First-principles data

According to r²SCAN on HSE06 geometries, a La substitutional on Hf next to a La substitutional on Hf in monoclinic hafnium dioxide (No. 14) (charge -1, spin 1/2, about C1 symmetry, nucleus: O with 3 Hf at 2.05 to 2.17 Å, 2.8 Å from the atom with the most spin) (remark: this charge is never the stable one; in a test radical the isotropic part was over 25% off the all-electron value) has an isotropic ¹⁷O hyperfine constant A_iso of -8.65 MHz and a uniaxial hyperfine constant b of the oxygen-17 nucleus (A∥ = a + 2b) of -6.81 MHz.

According to LAK on r²SCAN geometries, an O atom (bonded to 3 In; 2.67 Å from the defect) at an O vacancy with one H 2.9 Å away (charge -1; as H on metal; the missing O was bonded to 2 In, 1 Ga and 1 Zn; the metals nearest to the vacant site are In at 1.4 Å, Ga at 1.7 Å, In at 2.5 Å, Zn at 2.5 Å and In at 3.6 Å) in a-In–Ga–Zn–O with cation ratio In:Ga:Zn = 3:1:1 (remark: such values missed their lab check; a learned potential made the glass; metals trap two of the electrons, and in HSE06 such forms are almost never as stable as charge +1) has a ¹⁷O quadrupole coupling C_Q (eQV_zz/h) of 5.49 MHz.